{"compound": "isolated Na⁰–Kr⁰ atom pair", "system": "different orbitals for different spins, lowest state found", "method": "scalar-relativistic r²SCAN", "number of unpaired electrons (nα − nβ) at r = 0.2 Å": 3, "number of unpaired electrons (nα − nβ) at r = 0.25 Å": 3, "number of unpaired electrons (nα − nβ) at r = 0.3 Å": 3, "number of unpaired electrons (nα − nβ) at r = 0.35 Å": 1, "number of unpaired electrons (nα − nβ) at r = 0.4 Å": 1, "number of unpaired electrons (nα − nβ) at r = 0.45 Å": 1}
{"compound": "isolated B⁰–C⁰ atom pair", "system": "different orbitals for different spins, lowest state found", "method": "scalar-relativistic r²SCAN", "number of unpaired electrons (nα − nβ) at r = 0.25 Å": 1, "number of unpaired electrons (nα − nβ) at r = 0.3 Å": 1, "number of unpaired electrons (nα − nβ) at r = 0.35 Å": 1, "number of unpaired electrons (nα − nβ) at r = 0.4 Å": 1, "number of unpaired electrons (nα − nβ) at r = 0.45 Å": 1, "number of unpaired electrons (nα − nβ) at r = 0.5 Å": 1}
{"compound": "an isolated pair of neutral N and Zn atoms", "system": "lowest electronic state found, spin-unrestricted", "method": "scalar-relativistic ωB97M-V", "remark": "unlike r2SCAN's", "number of unpaired electrons (nα − nβ) at r = 1.6 Å": 3}
{"compound": "an isolated pair of neutral Mn and Ir atoms", "system": "lowest electronic state found, spin-unrestricted", "method": "scalar-relativistic r²SCAN", "number of unpaired electrons (nα − nβ) at r = 0.7 Å": 4, "number of unpaired electrons (nα − nβ) at r = 0.8 Å": 4, "number of unpaired electrons (nα − nβ) at r = 0.9 Å": 4, "number of unpaired electrons (nα − nβ) at r = 1 Å": 4, "number of unpaired electrons (nα − nβ) at r = 1.1 Å": 4, "number of unpaired electrons (nα − nβ) at r = 1.2 Å": 2}
{"compound": "an isolated pair of neutral Ga and Pd atoms", "system": "lowest electronic state found, spin-unrestricted", "method": "scalar-relativistic r²SCAN", "number of unpaired electrons (nα − nβ) at r = 0.3 Å": 1, "number of unpaired electrons (nα − nβ) at r = 0.35 Å": 1, "number of unpaired electrons (nα − nβ) at r = 0.4 Å": 1, "number of unpaired electrons (nα − nβ) at r = 0.45 Å": 1, "number of unpaired electrons (nα − nβ) at r = 0.5 Å": 3, "number of unpaired electrons (nα − nβ) at r = 0.6 Å": 1}
{"compound": "isolated Xe⁰–Tl⁰ atom pair", "system": "different orbitals for different spins, lowest state found", "method": "scalar-relativistic r²SCAN", "number of unpaired electrons (nα − nβ) at r = 2.6 Å": 1, "number of unpaired electrons (nα − nβ) at r = 2.8 Å": 1, "number of unpaired electrons (nα − nβ) at r = 3 Å": 1, "number of unpaired electrons (nα − nβ) at r = 3.25 Å": 1, "number of unpaired electrons (nα − nβ) at r = 3.5 Å": 1}
{"compound": "an isolated pair of neutral Zn and Sb atoms", "system": "lowest electronic state found, spin-unrestricted", "method": "scalar-relativistic LDA", "remark": "unlike r2SCAN's", "number of unpaired electrons (nα − nβ) at r = 0.35 Å": 3, "number of unpaired electrons (nα − nβ) at r = 2.4 Å": 1}
{"compound": "isolated F⁰–Rb⁰ atom pair", "system": "different orbitals for different spins, lowest state found", "method": "scalar-relativistic r²SCAN", "number of unpaired electrons (nα − nβ) at r = 0.15 Å": 2, "number of unpaired electrons (nα − nβ) at r = 0.2 Å": 2, "number of unpaired electrons (nα − nβ) at r = 0.25 Å": 2, "number of unpaired electrons (nα − nβ) at r = 0.3 Å": 2, "number of unpaired electrons (nα − nβ) at r = 0.35 Å": 0.00, "number of unpaired electrons (nα − nβ) at r = 0.4 Å": 0.00}